First-principles data

Task: estimate the transition-state theory on ωB97M-V//r2SCAN+rVV10 result for the reaction Mo(CO)6 → Mo(CO)5* + CO at a full inhibitor layer of octylphosphonic acid (bound by OctPO3H2 → OctPO3H2*; 4.5 per nm²) on amorphous Al2O3 surface with an OH density of 7.2 nm⁻² (1.11 nm² cell, gas at 10 Pa) (remark: not checked against measurements; a structure isn't fully relaxed; from a constrained structure, not a true saddle; one patch of a glass that a learned potential made; the reference layer relaxed to a lower form; the slab has a lower form; with estimated vibrations).
Answer: log10 of the first-order rate constant for reaction of the adsorbed species, in s⁻¹, at 250 °C -52.0

Task: estimate the transition-state theory on HSE06-D3(BJ)//r2SCAN+rVV10 result for the reaction [C7H5O2]* + HfCl4 → Cl* + [C7H5O2]HfCl3* at a full inhibitor layer of benzoic acid (bound by PhCOOH + OH* → C7H5O2* + H2O; 5.0 per nm²), less one molecule per cell, on amorphous HfO2 with 6.7 OH per nm² (1.19 nm² cell, gas at 10 Pa) (remark: not checked against measurements; an unconfirmed saddle; one patch of a glass that a learned potential made; with estimated vibrations).
Answer: log10 of the first-order rate constant for reaction of the adsorbed species, in s⁻¹, at 250 °C 6.6

Q: What does transition-state theory on rev-vdW-DF2//r2SCAN+rVV10 give for the reaction Ru(dmpd)2 → Ru(dmpd)* + dmpd* (Ru(dmpd)2 = bis(2,4-dimethylpentadienyl)ruthenium) at a full inhibitor layer of aniline (bound by aniline → C6H6N* + ½ H2; 5.4 per nm²), less one molecule per cell, on clean copper (111) surface (1.48 nm² cell, gas at 10 Pa) (remark: not checked against measurements; a surface atom is drawn up, over an unknown barrier; from a constrained structure, not a true saddle; the inhibitors move aside, over an unknown barrier; with estimated vibrations)?
A: The log10 of the first-order rate constant for reaction of the adsorbed species, in s⁻¹, at 250 °C is -17.7.

Q: What does transition-state theory on rev-vdW-DF2//r2SCAN+rVV10 give for the reaction [C6H6N]* + HfCl4 → Cl* + [C6H6N]HfCl3 at a full inhibitor layer of aniline (bound by aniline + OH* → C6H6N* + H2O; 3.3 per nm²), less one molecule per cell, on hydroxylated hexagonal La2O3(0001), with 10.0 OH per nm² (1.20 nm² cell, gas at 10 Pa) (remark: not checked against measurements; from a constrained structure, not a true saddle; the constraint may raise the top; the products lie above the transition state; the slab has a lower form; the surface has many forms, and lower ones may exist; with estimated vibrations)?
A: The log10 of the first-order rate constant for reaction of the adsorbed species, in s⁻¹, at 250 °C is 7.4.

Task: estimate the transition-state theory on ωB97M-V//r2SCAN+rVV10 result for the reaction N-[C6H12BO2]* + HfCl4 → N-HfCl3* + [C6H12BO2]Cl at a full inhibitor layer of pinacolborane (bound by HBpin + H* → BC6H12O2* + H2; 1.7 per nm²), less one molecule per cell, on amorphous Si3N4 surface with 4.3 NH2 nm⁻² and 4.3 NH nm⁻² (1.16 nm² cell, gas at 10 Pa) (remark: not checked against measurements; its edge-sharing tetrahedra may be unusually reactive; one patch of a glass that a learned potential made; the slab has a lower form; with estimated vibrations).
Answer: log10 of the first-order rate constant for reaction of the adsorbed species, in s⁻¹, at 250 °C -9.0

Q: What does transition-state theory on HSE06-D3(BJ)//r2SCAN+rVV10 give for the reaction O-[C3H9Si]* + MoCl5 → O-MoCl4* + [C3H9Si]Cl at a full inhibitor layer of (dimethylamino)trimethylsilane (bound by SiMe3(NMe2) + H* → SiC3H9* + C2H7N; 2.5 per nm²), less one molecule per cell, on (101)-oriented α-cristobalite SiO2 with single ≡Si–OH groups at a surface concentration of 4.9 nm⁻² (1.63 nm² cell, gas at 10 Pa) (remark: not checked against measurements; an unconfirmed saddle; with estimated vibrations)?
A: The log10 of the first-order rate constant for reaction of the adsorbed species, in s⁻¹, at 400 °C is -9.9.

Task: estimate the transition-state theory on optB88-vdW//r2SCAN+rVV10 result for the reaction [C4H12NSi]* + MoCp2H2 → H* + [C4H12NSi]MoH(C5H5)2* (MoCp2H2 = bis(cyclopentadienyl)dihydridomolybdenum) at a full inhibitor layer of bis(dimethylamino)dimethylsilane (bound by SiMe2(NMe2)2 → SiC4H12N* + C2H6N*; 1.3 per nm²) on bare W(110) (1.48 nm² cell, gas at 10 Pa) (remark: not checked against measurements; from a constrained structure, not a true saddle; with estimated vibrations).
Answer: log10 of the first-order rate constant for reaction of the adsorbed species, in s⁻¹, at 250 °C -15.0

Q: What does transition-state theory on optB88-vdW//r2SCAN+rVV10 give for the reaction C5H13O2Si* + H2 → C5H14O2Si + H* at a full inhibitor layer of trimethoxy(propyl)silane (bound by Si(nPr)(OMe)3 + H* → SiC5H13O2* + CH4O; 1.8 per nm²) on TiN(111) capped by 1 ML O in the next-layer N positions, with one in three O bearing H (1.62 nm² cell, gas at 10 Pa) (remark: r2SCAN+rVV10 missed its lab check on layers' densities and losses; a lower path may exist; with estimated vibrations)?
A: The log10 of the first-order rate constant for reaction of the adsorbed species, in s⁻¹, at 250 °C is -17.5.

Task: estimate the transition-state theory on r2SCAN+rVV10 result for the reaction [C5H7O2]* + Ru(tmm)(CO)3 → [C5H7O2]Ru(tmm)(CO)2* + CO (Ru(tmm)(CO)3 = tricarbonyl(trimethylenemethane)ruthenium) at a full inhibitor layer of acetylacetone (enol) (bound by Hacac → C5H7O2* + ½ H2; 2.5 per nm²), less one molecule per cell, on clean ruthenium (0001) surface (1.57 nm² cell, gas at 10 Pa) (remark: not checked against measurements; a higher saddle may lie on the way; from a constrained structure, not a true saddle; the top may be a constrained point on the way into the layer; with estimated vibrations).
Answer: log10 of the first-order rate constant for reaction of the adsorbed species, in s⁻¹, at 250 °C 8.2